Calculated properties

Formula; Symmetry; System; Functional; Formation energy [eV]
InGaAlAs3; P3m1; neutral antisite aluminum on the gallium sublattice, pure-element reservoirs, 24-atom supercell; GGA-PBEsol; -0.26